## amorphous In-Zn oxide (In:Zn = 5:1), O atom (bonded to 3 In and 1 Zn; 3.07 Å from the defect) at an O vacancy (charge +2; the missing O was bonded to 3 In; nearest metals In at 2.3 Å, In at 2.5 Å, In at 3.2 Å, In at 3.6 Å and In at 3.7 Å)
r2SCAN results
remark: not checked against measurements; a learned potential made the glass; includes a lasting rearrangement of the glass; without the cell's charged background, about 0.2 eV higher per unit of positive charge; with the core hole its sign may differ
initial-state O 1s core-level binding energy shift relative to the O average in the defect-free film: 0.12 eV
defect-induced initial-state shift in the O 1s binding energy of the same atom: 0.37 eV

## In2O3 with an amorphous structure, O atom (bonded to 4 In; 3.52 Å from the defect) at two interstitial H from a split H2 (charge 0; as one H on metal and a hydroxyl; the metals nearest to either H are In at 1.9 Å, In at 2.1 Å, In at 2.6 Å, In at 2.6 Å and In at 3.1 Å)
r2SCAN results
remark: not checked against measurements; a learned potential made the glass; includes a lasting rearrangement of the glass; with the core hole its sign may differ
initial-state O 1s core-level binding energy shift relative to the O average in the defect-free film: 0.13 eV
defect-induced initial-state shift in the O 1s binding energy of the same atom: -0.10 eV

## amorphous oxide with a metal composition of In:Ga:Zn = 2:1:3, O atom (bonded to 3 In and 1 Zn; 3.36 Å from the defect) at an O vacancy (charge 0; the missing O was bonded to 2 In and 2 Zn; nearest metals In at 1.3 Å, Zn at 2.1 Å, In at 2.4 Å, Zn at 3.1 Å and Zn at 3.1 Å)
r2SCAN results
remark: not checked against measurements; a learned potential made the glass; with the core hole its sign may differ
initial-state O 1s core-level binding energy shift relative to the O average in the defect-free film: -0.20 eV
defect-induced initial-state shift in the O 1s binding energy of the same atom: -0.15 eV

## amorphous In-Zn-O with In:Zn = 2:1, O atom (bonded to 4 In; 3.95 Å from the defect) at interstitial H (charge +1; as a hydroxyl; nearest metals In at 2.6 Å, Zn at 2.6 Å, In at 2.7 Å, In at 2.7 Å and In at 3.0 Å)
r2SCAN results
remark: not checked against measurements; a learned potential made the glass; includes a lasting rearrangement of the glass; without the cell's charged background, about 0.2 eV higher per unit of positive charge; with the core hole its sign may differ
initial-state O 1s core-level binding energy shift relative to the O average in the defect-free film: -0.08 eV
defect-induced initial-state shift in the O 1s binding energy of the same atom: -0.61 eV

## amorphous Ga-Zn oxide (Ga:Zn = 1:1), O atom (bonded to 2 Ga and 1 Zn; 3.20 Å from the defect) at an O vacancy holding one H (charge -1; as H on metal; the missing O was bonded to 2 Ga and 1 Zn; nearest metals Ga at 1.7 Å, Ga at 2.0 Å, Zn at 2.2 Å, Ga at 3.6 Å and Ga at 3.6 Å)
r2SCAN results
remark: not checked against measurements; a learned potential made the glass; metals trap two of the electrons; without the cell's charged background, about 0.2 eV higher per unit of positive charge; with the core hole its sign may differ
initial-state O 1s core-level binding energy shift relative to the O average in the defect-free film: -0.32 eV
defect-induced initial-state shift in the O 1s binding energy of the same atom: -0.43 eV

## amorphous In-Ga-O with In:Ga = 2:1, O atom (bonded to 1 In and 2 Ga; 2.98 Å from the defect) at interstitial H (charge -1; as H on metal; nearest metals In at 1.8 Å, In at 1.8 Å, Ga at 3.0 Å, Ga at 3.1 Å and In at 3.3 Å)
r2SCAN results
remark: not checked against measurements; a learned potential made the glass; usually not the lowest form at this charge; without the cell's charged background, about 0.2 eV higher per unit of positive charge; with the core hole its sign may differ
initial-state O 1s core-level binding energy shift relative to the O average in the defect-free film: 0.16 eV
defect-induced initial-state shift in the O 1s binding energy of the same atom: 0.08 eV

## amorphous Ga-Zn-O with Ga:Zn = 1:5, O atom (bonded to 4 Zn; 3.28 Å from the defect) at an O vacancy holding one H (charge +1; as H on metal; the missing O was bonded to 1 Ga and 2 Zn; nearest metals Ga at 1.8 Å, Zn at 1.9 Å, Zn at 2.4 Å, Zn at 3.3 Å and Zn at 3.6 Å)
r2SCAN results
remark: not checked against measurements; a learned potential made the glass; without the cell's charged background, about 0.2 eV higher per unit of positive charge; with the core hole its sign may differ
initial-state O 1s core-level binding energy shift relative to the O average in the defect-free film: -0.02 eV
defect-induced initial-state shift in the O 1s binding energy of the same atom: 0.22 eV

## amorphous In-Ga-O with In:Ga = 1:5, O atom (bonded to 3 Ga; 2.89 Å from the defect) at an O vacancy (charge 0; the missing O was bonded to 1 In and 2 Ga; nearest metals Ga at 1.3 Å, Ga at 1.8 Å, In at 2.4 Å, Ga at 3.3 Å and Ga at 3.6 Å)
r2SCAN results
remark: not checked against measurements; a learned potential made the glass; with the core hole its sign may differ
initial-state O 1s core-level binding energy shift relative to the O average in the defect-free film: -0.52 eV
defect-induced initial-state shift in the O 1s binding energy of the same atom: 0.15 eV

## amorphous oxide with a metal composition of In:Ga:Zn = 4:1:1, O atom (bonded to 3 In; 3.39 Å from the defect) at an O vacancy with one H 3.2 Å away (charge -1; as H on metal; the missing O was bonded to 2 In, 1 Ga and 1 Zn; the metals nearest to the vacant site are Ga at 1.5 Å, In at 1.9 Å, In at 2.1 Å, Ga at 3.7 Å and In at 3.8 Å)
r2SCAN results
remark: not checked against measurements; a learned potential made the glass; it may ionize in a larger cell; metals trap two of the electrons, and in HSE06 such forms are almost never as stable as charge +1; includes a lasting rearrangement of the glass; without the cell's charged background, about 0.2 eV higher per unit of positive charge; with the core hole its sign may differ
initial-state O 1s core-level binding energy shift relative to the O average in the defect-free film: -0.30 eV
defect-induced initial-state shift in the O 1s binding energy of the same atom: -0.13 eV

## InGaZnO4 with an amorphous structure, O atom (bonded to 1 In, 1 Ga and 2 Zn; 2.37 Å from the defect) at an O vacancy holding one H (charge -1; as H on metal; the missing O was bonded to 2 In and 1 Zn; nearest metals In at 1.8 Å, In at 1.9 Å, Zn at 2.2 Å, Ga at 2.8 Å and Ga at 3.0 Å)
r2SCAN results
remark: not checked against measurements; a learned potential made the glass; the structure isn't a minimum in HSE06; it may ionize in a larger cell; metals trap two of the electrons, and in HSE06 such forms are almost never as stable as charge +1; without the cell's charged background, about 0.2 eV higher per unit of positive charge; with the core hole its sign may differ
initial-state O 1s core-level binding energy shift relative to the O average in the defect-free film: 0.33 eV
defect-induced initial-state shift in the O 1s binding energy of the same atom: 0.32 eV

## amorphous In-Zn-O with In:Zn = 1:3, O atom (bonded to 1 In and 3 Zn; 3.19 Å from the defect) at an O vacancy (charge +2; the missing O was bonded to 1 In and 3 Zn; nearest metals Zn at 2.2 Å, Zn at 2.2 Å, In at 2.6 Å, Zn at 2.6 Å and Zn at 3.5 Å)
r2SCAN results
remark: not checked against measurements; a learned potential made the glass; without the cell's charged background, about 0.2 eV higher per unit of positive charge; with the core hole its sign may differ
initial-state O 1s core-level binding energy shift relative to the O average in the defect-free film: 0.36 eV
defect-induced initial-state shift in the O 1s binding energy of the same atom: 0.18 eV

## amorphous In-Ga-Zn oxide (In:Ga:Zn = 5:1:3), O atom (bonded to 3 In; 1.46 Å from the defect) at interstitial H (charge +1; as a hydroxyl; nearest metals In at 2.6 Å, In at 2.6 Å, In at 2.7 Å, In at 2.7 Å and In at 2.8 Å)
r2SCAN results
remark: not checked against measurements; a learned potential made the glass; without the cell's charged background, about 0.2 eV higher per unit of positive charge; with the core hole its sign may differ
initial-state O 1s core-level binding energy shift relative to the O average in the defect-free film: -0.20 eV
defect-induced initial-state shift in the O 1s binding energy of the same atom: 0.33 eV

## amorphous In-Ga-O with In:Ga = 1:2, O atom (bonded to 1 In and 2 Ga; 3.63 Å from the defect) at interstitial H (charge +1; as a hydroxyl; nearest metals Ga at 2.4 Å, Ga at 2.5 Å, In at 3.0 Å, Ga at 3.2 Å and Ga at 3.3 Å)
r2SCAN results
remark: not checked against measurements; a learned potential made the glass; includes a lasting rearrangement of the glass; without the cell's charged background, about 0.2 eV higher per unit of positive charge; with the core hole its sign may differ
initial-state O 1s core-level binding energy shift relative to the O average in the defect-free film: 0.32 eV
defect-induced initial-state shift in the O 1s binding energy of the same atom: 0.33 eV

## amorphous oxide with a metal composition of In:Ga:Zn = 1:2:1, O atom (bonded to 2 Ga and 2 Zn; 2.84 Å from the defect) at an O vacancy holding one H (charge +1; as H on metal; the missing O was bonded to 1 In and 2 Ga; nearest metals Ga at 1.9 Å, In at 2.1 Å, Ga at 2.4 Å, Zn at 2.8 Å and In at 3.6 Å)
r2SCAN results
remark: not checked against measurements; a learned potential made the glass; without the cell's charged background, about 0.2 eV higher per unit of positive charge; with the core hole its sign may differ
initial-state O 1s core-level binding energy shift relative to the O average in the defect-free film: 0.09 eV
defect-induced initial-state shift in the O 1s binding energy of the same atom: 0.14 eV

## amorphous oxide with a metal composition of In:Ga:Zn = 2:1:1, O atom (bonded to 2 In and 2 Zn; 3.86 Å from the defect) at interstitial H (charge +1; as a hydroxyl; nearest metals Zn at 2.5 Å, In at 2.6 Å, Zn at 2.7 Å, Ga at 2.9 Å and Zn at 2.9 Å)
r2SCAN results
remark: not checked against measurements; a learned potential made the glass; includes a lasting rearrangement of the glass; without the cell's charged background, about 0.2 eV higher per unit of positive charge; with the core hole its sign may differ
initial-state O 1s core-level binding energy shift relative to the O average in the defect-free film: 0.69 eV
defect-induced initial-state shift in the O 1s binding energy of the same atom: 0.02 eV

## amorphous In-Zn-O with In:Zn = 1:2, O atom (bonded to 2 In and 2 Zn; 3.86 Å from the defect) at an O vacancy (charge 0; the missing O was bonded to 2 In and 2 Zn; nearest metals Zn at 1.7 Å, In at 2.1 Å, In at 2.1 Å, Zn at 2.7 Å and Zn at 3.3 Å)
r2SCAN results
remark: not checked against measurements; a learned potential made the glass; it may ionize in a larger cell; with the core hole its sign may differ
initial-state O 1s core-level binding energy shift relative to the O average in the defect-free film: 0.58 eV
defect-induced initial-state shift in the O 1s binding energy of the same atom: -0.01 eV

## amorphous oxide with a metal composition of In:Ga:Zn = 2:1:2, O atom (bonded to 2 In, 1 Ga and 1 Zn; 3.91 Å from the defect) at an O vacancy holding two H (charge 0; as two H on metals; the missing O was bonded to 2 In and 1 Zn; nearest metals Zn at 2.0 Å, In at 2.1 Å, Zn at 2.9 Å, In at 3.1 Å and Zn at 3.4 Å)
r2SCAN results
remark: not checked against measurements; a learned potential made the glass; includes a lasting rearrangement of the glass; with the core hole its sign may differ
initial-state O 1s core-level binding energy shift relative to the O average in the defect-free film: 0.57 eV
defect-induced initial-state shift in the O 1s binding energy of the same atom: 0.09 eV

## amorphous oxide with a metal composition of In:Ga:Zn = 3:1:1, O atom (bonded to 2 In and 1 Zn; 3.50 Å from the defect) at an O vacancy with one H 2.2 Å away (charge -1; as H on metal; the missing O was bonded to 2 In and 1 Zn; the metals nearest to the vacant site are In at 1.6 Å, Zn at 1.7 Å, In at 2.4 Å, Ga at 3.3 Å and In at 3.5 Å)
r2SCAN results
remark: not checked against measurements; a learned potential made the glass; it may ionize in a larger cell; metals trap two of the electrons, and in HSE06 such forms are almost never as stable as charge +1; without the cell's charged background, about 0.2 eV higher per unit of positive charge; with the core hole its sign may differ
initial-state O 1s core-level binding energy shift relative to the O average in the defect-free film: -0.28 eV
defect-induced initial-state shift in the O 1s binding energy of the same atom: 0.10 eV

## amorphous In-Ga-O with In:Ga = 1:1, O atom (bonded to 1 In and 2 Ga; 3.28 Å from the defect) at an O vacancy with one H 3.3 Å away (charge -1; as H on metal; the missing O was bonded to 1 In and 2 Ga; the metals nearest to the vacant site are In at 1.5 Å, Ga at 1.7 Å, Ga at 2.7 Å, Ga at 3.5 Å and In at 3.7 Å)
r2SCAN results
remark: not checked against measurements; a learned potential made the glass; metals trap two of the electrons, and in HSE06 such forms are almost never as stable as charge +1; without the cell's charged background, about 0.2 eV higher per unit of positive charge; with the core hole its sign may differ
initial-state O 1s core-level binding energy shift relative to the O average in the defect-free film: -0.44 eV
defect-induced initial-state shift in the O 1s binding energy of the same atom: 0.02 eV

## amorphous oxide with a metal composition of In:Ga:Zn = 1:3:2, O atom (bonded to 2 In and 1 Ga; 3.89 Å from the defect) at interstitial H (charge +1; as a hydroxyl; nearest metals Zn at 2.3 Å, In at 2.6 Å, Ga at 2.8 Å, Zn at 2.9 Å and Ga at 2.9 Å)
r2SCAN results
remark: not checked against measurements; a learned potential made the glass; includes a lasting rearrangement of the glass; without the cell's charged background, about 0.2 eV higher per unit of positive charge; with the core hole its sign may differ
initial-state O 1s core-level binding energy shift relative to the O average in the defect-free film: 0.20 eV
defect-induced initial-state shift in the O 1s binding energy of the same atom: 0.01 eV

## amorphous In-Zn-O with In:Zn = 1:1, O atom (bonded to 2 In and 2 Zn; 2.84 Å from the defect) at an O vacancy with one H 2.2 Å away (charge -1; as H on metal; the missing O was bonded to 2 In and 1 Zn; the metals nearest to the vacant site are Zn at 1.7 Å, In at 1.7 Å, In at 1.9 Å, Zn at 3.1 Å and Zn at 3.5 Å)
r2SCAN results
remark: not checked against measurements; a learned potential made the glass; it may ionize in a larger cell; metals trap two of the electrons, and in HSE06 such forms are almost never as stable as charge +1; without the cell's charged background, about 0.2 eV higher per unit of positive charge; with the core hole its sign may differ
initial-state O 1s core-level binding energy shift relative to the O average in the defect-free film: -0.26 eV
defect-induced initial-state shift in the O 1s binding energy of the same atom: 0.03 eV

## amorphous Ga-Zn oxide (Ga:Zn = 2:1), O atom (bonded to 2 Ga and 1 Zn; 3.73 Å from the defect) at an O vacancy (charge +2; the missing O was bonded to 3 Ga and 1 Zn; nearest metals Ga at 2.4 Å, Ga at 2.4 Å, Ga at 2.5 Å, Zn at 2.7 Å and Zn at 3.0 Å)
r2SCAN results
remark: not checked against measurements; a learned potential made the glass; includes a lasting rearrangement of the glass; without the cell's charged background, about 0.2 eV higher per unit of positive charge; with the core hole its sign may differ
initial-state O 1s core-level binding energy shift relative to the O average in the defect-free film: -0.12 eV
defect-induced initial-state shift in the O 1s binding energy of the same atom: -0.06 eV

## amorphous Ga-Zn-O with Ga:Zn = 5:1, O atom (neighbours Ga at 1.79 Å (which has 4 O), Zn at 1.94 Å (5 O), Ga at 1.97 Å (6 O)), defect-free, quenched sample 3
r2SCAN results
remark: not checked against measurements; a learned potential made the glass
initial-state O 1s core-level binding energy shift relative to the O average in the defect-free film: -0.32 eV

## amorphous In-Ga-Zn oxide (In:Ga:Zn = 10:1:1), O atom (bonded to 2 In and 1 Zn; to 3 In and 1 Zn without the defect; 3.50 Å from the defect) at an O vacancy (charge +2; the missing O was bonded to 2 In and 2 Zn; nearest metals Zn at 2.2 Å, In at 2.3 Å, In at 2.5 Å, Zn at 2.5 Å and In at 3.4 Å)
r2SCAN results
remark: not checked against measurements; a learned potential made the glass; without the cell's charged background, about 0.2 eV higher per unit of positive charge; with the core hole its sign may differ
initial-state O 1s core-level binding energy shift relative to the O average in the defect-free film: -0.27 eV
defect-induced initial-state shift in the O 1s binding energy of the same atom: -0.34 eV